DFT results

Formula, Space group, Method, Isotropic aggregate VS [km s⁻¹], Debye temperature from elastic constants [K]
monoclinic La₄Ni₃PdZn₂, Cm, MACE-MPA-0 (machine-learned potential), 1.490, 180.4
rhombohedral Sn₂SO₃, R-3m, r2SCAN, 3.081, 399.7
orthorhombic Hg₂Zn₃S₅, Imm2, PBEsol, 2.075, 249.7
monoclinic InGa₃P₃As, Pm, r2SCAN, 3.213, 378.0
IrAsTe, Pca21, PBEsol, 2.939, 360.3
Ti2V10CrMo3, Pmmm, PET-OMat-S (machine-learned potential), 1.646, 231.2
MoW3Pt8, C2/m, PET-OMAD-S (machine-learned potential), 2.571, 347.2
monoclinic TaNb₃N₄O₄, C2, SevenNet-l3i5 (machine-learned potential), 2.707, 382.3
triclinic Cd₂BiSbAs₂O₁₀, P1, MACE-MPA-0 (machine-learned potential), 1.975, 263.1
tetragonal Ti₂IrRh₅, I4/mmm, PET-MAD-S 1.6 (machine-learned potential), 3.289, 450.9
orthorhombic CaCu₂Pd₂Zn₂, Imm2, PET-OMAD-S (machine-learned potential), 2.143, 289.9
Mg2Pd2Ag9Au3, Amm2, EAM (force field), 1.631, 212.3
orthorhombic HfSc₅Rh₄In₆, Amm2, PET-OMat-S (machine-learned potential), 2.380, 290.9
triclinic Ca₄PdPt₃In₂, P1, r2SCAN, 1.963, 231.1
cubic Nb₄V₃MoCr₁₆, P-43m, PET-OMat-S (machine-learned potential), 2.749, 389.4
orthorhombic HfZrMoSi₂, Cmmm, PET-MAD-S 1.6 (machine-learned potential), 3.765, 483.5
La2Mn2Rh3B4, Fmmm, MACE-MPA-0 (machine-learned potential), 2.773, 380.5
Be3HgTe3S, R3m, HSE06, 2.366, 275.4
monoclinic La₈As₂PNS₃, C2/m, PET-OMat-S (machine-learned potential), 2.620, 285.7
trigonal RbKGeF₆, P3m1, r2SCAN+D3(BJ), 2.162, 294.0
monoclinic CoRhNi₆Cu₆, Pm, PET-OMat-S (machine-learned potential), 2.815, 415.7
monoclinic Ga₈N₂AsP₃Sb₂, C2, PET-MAD-S 1.6 (machine-learned potential), 3.115, 382.0
monoclinic Mg₂Y₂Rh₄SnSi₃, Cm, PET-OMat-S (machine-learned potential), 2.859, 363.3
trigonal Co₅Pd, P-3m1, PBEsol, 3.296, 488.9